Computed values

## Pd3Ge in #221
DFT (PBEsol) results
DOS near E_F (about ±0.2 eV): 0.295 states/eV per atom
⟨v_F⟩: 2.207 10⁵ m/s

## Ir3Mg in #65, on the lattice of Ir3Zn
vdW-DF-cx results
DOS near E_F (about ±0.2 eV): 0.740 states/eV per atom
⟨v_F⟩: 5.209 10⁵ m/s

## Rh7Ga in #225, on the lattice of Co7Ga
DFT (PBEsol) results
remark: doubtful
DOS near E_F (about ±0.2 eV): 0.763 states/eV per atom

## SrMgZnGa2 in #119, -0.75% biaxial strain in the (110) plane
r2SCAN meta-GGA results
DOS near E_F (about ±0.2 eV): 0.384 states/eV per atom
E(ε) − E(0): 0.883 meV/atom
mean in-plane stress (negative in compression): -0.815 GPa

## TiCoPdGa in #119, at 4 GPa
PBEsol+SOC results
DOS near E_F (about ±0.2 eV): 0.474 states/eV per atom

## TaAlC2 in P4/mmm, on the lattice of HfAlC2
r2SCAN meta-GGA results
DOS near E_F (about ±0.2 eV): 0.225 states/eV per atom
⟨v_F⟩: 5.041 10⁵ m/s

## Ba3SnO4 in #139
optB88-vdW results
DOS near E_F (about ±0.2 eV): 0.369 states/eV per atom

## TaMo5Rh2 in #115, on the lattice of TaV5Rh2
HSE03+SOC results
DOS near E_F (about ±0.2 eV): 0.900 states/eV per atom

## NbBrCl in P3m1, on the lattice of VBrCl
r2SCAN+rVV10 results
remark: doubtful: a missing or small moment may come from starting with too little spin, or none
DOS near E_F (about ±0.2 eV): 0.753 states/eV per atom
⟨v_F⟩: 4.160 10⁵ m/s

## LuCo2BGe in #107
r2SCAN-L results
DOS near E_F (about ±0.2 eV): 0.419 states/eV per atom

## In8SnPb in C2/m
HSE12s results
DOS near E_F (about ±0.2 eV): 0.405 states/eV per atom

## Sc2BiSe in #166
DFT (PBEsol) results
DOS near E_F (about ±0.2 eV): 0.519 states/eV per atom
⟨v_F⟩: 4.409 10⁵ m/s
Voigt–Reuss–Hill shear modulus: 42.24 GPa
Young's modulus E in the Hill approximation: 106.9 GPa
c11: 124.7 GPa
c12: 39.97 GPa

## Zr2VCN2 in #8
DFT-LDA results
DOS near E_F (about ±0.2 eV): 0.761 states/eV per atom

## Ni6InSb in #187, on the lattice of Pd6InSb
HSE06 hybrid DFT results
DOS near E_F (about ±0.2 eV): 0.562 states/eV per atom

## PtZnAgSb in #216
DFT (PBEsol) results
DOS near E_F (about ±0.2 eV): 0.547 states/eV per atom
⟨v_F⟩: 5.608 10⁵ m/s

## ordered Mg0.5Zn0.5RhGa in #164
BEEF-vdW results
DOS near E_F (about ±0.2 eV): 0.430 states/eV per atom

## SrPdCd4 in P-6m2
SCAN+rVV10 results
DOS near E_F (about ±0.2 eV): 0.492 states/eV per atom

## BaSrCuAg in F-43m
MS-PBEl results
DOS near E_F (about ±0.2 eV): 0.780 states/eV per atom
⟨v_F⟩: 4.883 10⁵ m/s

## La2Cu2GeZn in #187
r2SCAN meta-GGA results
DOS near E_F (about ±0.2 eV): 0.849 states/eV per atom
intraband plasma frequency ω_p (isotropic average): 3.087 eV
intraband plasma energy for polarisation parallel to the basal plane: 3.238 eV
Drude plasma energy ħω_p along the c axis: 2.762 eV
product of resistivity and electron mean free path, averaged over directions: 18.98 10⁻¹⁶ Ω m²
basal-plane ρλ: 20.01 10⁻¹⁶ Ω m²

## SrPdAuAg in #119
r2SCAN+SOC results
DOS near E_F (about ±0.2 eV): 0.252 states/eV per atom
⟨v_F⟩: 8.537 10⁵ m/s

## HfRuNiAl in #216
HSE06 hybrid DFT results
DOS near E_F (about ±0.2 eV): 0.536 states/eV per atom
⟨v_F⟩: 4.914 10⁵ m/s

## ordered Sn0.5Si0.125Ge0.375 in #25
DFT-LDA results
DOS near E_F (about ±0.2 eV): 0.124 states/eV per atom

## Nb2CuAl in #139
r2SCAN meta-GGA results
DOS near E_F (about ±0.2 eV): 0.490 states/eV per atom
⟨v_F⟩: 5.065 10⁵ m/s
intraband plasma frequency ω_p (isotropic average): 5.350 eV
intraband plasma energy for polarisation parallel to the basal plane: 6.201 eV
Drude plasma energy ħω_p along the c axis: 2.994 eV
product of resistivity and electron mean free path, averaged over directions: 10.80 10⁻¹⁶ Ω m²

## TaWNb2P4 in Fmm2
DFT-LDA results
DOS near E_F (about ±0.2 eV): 0.311 states/eV per atom